DFT results

* tetragonal polymorph of HfO2 (P42/nmc) with 6.25% of its cation sites taken by Mg and 12.5% by Nb, stress-free, one quasi-random Hf26Nb4Mg2O64 cell: r²SCAN (remark: the same calculation in r2SCAN+rVV10 missed its lab check; the tetragonal cell is distorted, and is tetragonal only on average) total energy difference with respect to the polar Pca2_1 polymorph 51.6 meV per formula unit
* vacancy-compensated Tb-doped ZrO2 in the antipolar Pbca structure, 12.5% Tb on cation sites, 3.12% V_O on O sites, stress-free, one quasi-random Zr28Tb4O62 cell: r²SCAN (remark: not checked against measurements; a more distorted form of the stress-free polar phase is lower) total energy difference with respect to the polar Pca2_1 polymorph -13.2 meV per formula unit
* monoclinic Hf0.5Zr0.5O2, space group P21/c, with Al on 9.38% and V on 9.38% of cation sites, stress-free, one quasi-random Hf13Zr13Al3V3O64 cell: r2SCAN+rVV10 (remark: not checked against measurements) total energy difference with respect to the polar Pca2_1 polymorph -45.9 meV per formula unit
* t-phase (P42/nmc) HfO2 with Gd and Si dopants on 12.5% and 6.25% of the cation sites and compensating vacancies on 3.12% of the O sublattice, stress-free, one quasi-random Hf26Gd4Si2O62 cell: PBEsol (remark: the same calculation in r2SCAN+rVV10 missed its lab check; the polar phase is strongly distorted; the tetragonal cell is distorted, and is tetragonal only on average) total energy difference with respect to the polar Pca2_1 polymorph -62.3 meV per formula unit
* antipolar orthorhombic (Pbca) HfO2 with Tm on 6.25% of the cation sites and compensating vacancies on 1.56% of the O sites, stress-free, one quasi-random Hf30Tm2O63 cell: LDA (remark: not checked against measurements) total energy difference with respect to the polar Pca2_1 polymorph -10.4 meV per formula unit
* antipolar orthorhombic (Pbca) HfO2 with Ca on 3.12% of the cation sites and Ta on 6.25% of the cation sites, stress-free, one quasi-random Hf29Ta2CaO64 cell: r²SCAN (remark: not checked against measurements) total energy difference with respect to the polar Pca2_1 polymorph -15.8 meV per formula unit
* tetragonal polymorph of ZrO2 (P42/nmc) with 3.12% of its cation sites taken by Zn and 3.12% by W, stress-free, one quasi-random Zr30ZnWO64 cell: LDA (remark: the same calculation in r2SCAN+rVV10 missed its lab check) total energy difference with respect to the polar Pca2_1 polymorph 2.6 meV per formula unit
* antipolar orthorhombic (Pbca) ZrO2 with Al on 6.25% of the cation sites and Cl on 3.12% of the anion sites, stress-free, one quasi-random Zr30Al2O62Cl2 cell: PBEsol (remark: not checked against measurements) total energy difference with respect to the polar Pca2_1 polymorph 9.4 meV per formula unit
* t-phase (P42/nmc) Hf0.5Zr0.5O2 with La and Gd dopants on 3.12% and 3.12% of the cation sites and compensating vacancies on 1.56% of the O sublattice, stress-free, one quasi-random Hf15Zr15LaGdO63 cell: HSE06 on r2SCAN+rVV10 geometries (remark: the same calculation in r2SCAN+rVV10 missed its lab check; the tetragonal cell is distorted, and is tetragonal only on average) total energy difference with respect to the polar Pca2_1 polymorph 16.3 meV per formula unit
* monoclinic (P21/c) Hf0.25Zr0.75O2 with Ti on 6.25% of the cation sites, stress-free, one quasi-random Zr23Hf7Ti2O64 cell: PBEsol (remark: not checked against measurements) total energy difference with respect to the polar Pca2_1 polymorph -57.6 meV per formula unit
* antipolar Pbca-Hf0.5Zr0.5O2 with 6.25% of the host cations replaced by scandium and 3.12% by tungsten, stress-free, one quasi-random Zr15Hf14Sc2WO64 cell: PBEsol (remark: not checked against measurements) total energy difference with respect to the polar Pca2_1 polymorph -11.5 meV per formula unit
* Mg,Mo:HfO2, orthorhombic Pbcn, 6.25% Mg + 6.25% Mo on cation sites, stress-free, one quasi-random Hf28Mg2Mo2O64 cell: r²SCAN (remark: not checked against measurements) total energy difference with respect to the polar Pca2_1 polymorph -3.7 meV per formula unit